Calculations on cubic Li$_{8}$Be$_{4}$SnGe$_{3}$ (P$\bar{4}$3m) with DFT-r2SCAN yield an electron effective mass of 0.30 m_0.

With DFT-r2SCAN, we obtain for Sb2WO6 (C2/m) an electron effective mass of 0.97 m_0.

With rMGGAC, we obtain for monoclinic AcHO$_{2}$ (P2$_{1}$) an electron effective mass of 0.42 m_0.

With SCAN+rVV10, we obtain for orthorhombic CaAg$_{2}$SiS$_{4}$ (I222) an electron effective mass of 0.28 m_0.

Calculations on monoclinic Ba$_{2}$MgB$_{2}$S$_{6}$ (C2/m) with HISS+SOC yield an electron effective mass of 0.73 m_0.

Calculations on a sheet of AlAsSiS (P3m1) (2 layers) with HSE06+D3 yield an electron effective mass of 0.67 m_0.

Calculations on FrAgS (Cmcm) with mTASK yield an electron effective mass of 0.44 m_0.

With DFT-r2SCAN, we obtain for trigonal AcScTeO$_{6}$ (P312) an electron effective mass of 0.54 m_0.

Calculations on triclinic ordered YSe$_{0.25}$S$_{1.75}$ (P1) with r2SCAN+D3(BJ)-ATM yield an electron effective mass of 0.43 m_0.

With DFT-HSE06, we obtain for orthorhombic Cs$_{4}$Ca$_{2}$Cl$_{4}$IBr$_{3}$ (Amm2) an electron effective mass of 0.38 m_0.

Calculations on a nanosheet of monoclinic bismuth selenoiodide (BiSeI) (P2$_{1}$/m) (2 monolayers) with DFT (LDA) yield an electron effective mass of 0.19 m_0.

With rev-vdW-DF2, we obtain for monoclinic Sn$_{2}$ZrF$_{8}$ (C2/m) (remark: doubtful) an electron effective mass of 1.08 m_0.

Calculations on a sheet of Sn3S2Se4 with r2SCAN+D3(BJ) yield an electron effective mass of 0.34 m_0.

Calculations on monoclinic K$_{2}$AuI$_{5}$ (C2/m) with mBEEF yield an electron effective mass of 0.19 m_0.

With HSE06+D3(BJ), we obtain for Hf4S7Se (Cm) (remark: doubtful) an electron effective mass of 0.58 m_0.

With MS1, we obtain for monoclinic Y$_{4}$N$_{2}$STe$_{2}$ (C2/m) an electron effective mass of 0.63 m_0.